Calculated properties

| compound | method | remark | reaction enthalpy at 298 K [eV] |
|---|---|---|---|
| reaction MoOCl4(g) + 2 H2(g) → Mo(s) + 1/2 O2(g) + 4 HCl(g) | ωB97M(2) with measured sublimation enthalpies | the same calculation in ωB97M-V missed its lab check | 2.05 |
| reaction Ru(C2H5)Cp(CO)2(g) + 16 H2O(g) → Ru(s) + 9 CO2(g) + 21 H2(g) | ωB97M(2) with measured sublimation enthalpies | the same calculation in ωB97M-V missed its lab check | 5.90 |